{"formula": "Ta substituting for Al at the coincidence interface of RuAl(110) with O-terminated α-quartz SiO2(0001)", "case": "substituting on the most open Al site, one solute atom per 1.26 nm², matched at 10:6 surface cells, rotated by 0°, SiO2 strained by 1.1% and -1%", "xc": "r²SCAN", "remark": "not checked against measurements; an idealized interface, with no sites tried inside the SiO2; the partner has distorted; may not be fully relaxed; the host has moments that may be an artifact; the interface was relaxed in a higher electronic state", "energy of the segregated solute minus that of the solute on a substitutional site in bulk RuAl [eV]": 0.56}
{"formula": "substitutional Cu at the Al site of the Σ5 (210)[001] symmetric tilt grain boundary in CsCl-type RuAl", "case": "Al substitutional site, 2.1 Å off the boundary plane, 1 solute/1.19 nm²", "xc": "r²SCAN", "remark": "not checked against measurements", "energy of the segregated solute minus that of the solute on a substitutional site in bulk RuAl [eV]": -0.33}